Calculated properties

r²SCAN run on Co-Pd-Au-Zn compound CoPd2Au6Zn9 (No. 162) finished: largest atomic moment = 1.80 μB, magnetisation = 0.08 T, size of the spin polarisation at Fermi level = 3 %, lead of parallel spins over the best other order = 15 meV per magnetic atom
r2SCAN+rVV10 run on ThCu5Sb3 (P4/nmm) finished: density = 9.27 g/cm³, energy above competing phases = 208 meV/atom, cohesive energy = 4.05 eV/atom, states at Fermi level = 0.33 per eV per atom
r²SCAN run on MoFe3Au3ZnSn (P4mm) finished: formation energy = 0.0 eV/atom
r2SCAN+rVV10 run on zinc gold gallium selenide ZnAu3GaSe4 (No. 10) (remark: the magnetic order is undecided) finished: net magnetic moment = 0.0 μB/atom
HSE run on La2MgGeO6 (No. 2) finished: theoretical least direct gap = 5.33 eV
r²SCAN run on K6OSe2 (Cmce) finished: volume = 31 Å³/atom
r²SCAN run on AlF (aluminium monofluoride) (No. 143) finished: volume = 13 Å³/atom
r2SCAN+rVV10 run on ordered In0.6Ga0.4Sb (No. 36) finished: volume = 32 Å³/atom
r2SCAN+rVV10 run on Sc2Zr3O4N2I4 (No. 164) finished: density = 5.71 g/cm³, energy above competing phases = 76 meV/atom, cohesive energy = 6.03 eV/atom
r2SCAN+U run on RbKMnV2O7 (No. 136) finished: net magnetic moment = 0.0 μB/atom
PBEsol+DMFT at 600 K, paramagnetic run on MgV2S3 (R-3c) finished: largest instantaneous local moment along one axis by DMFT = 3.03 μB, paramagnet's largest lasting local moment along one axis by DMFT = 2.88 μB, gap of the paramagnet by DMFT = 1.4 eV
r²SCAN run on Li5Cd4Al2VS12 (No. 6) finished: density = 3.08 g/cm³, energy above competing phases = 26 meV/atom, cohesive energy = 3.63 eV/atom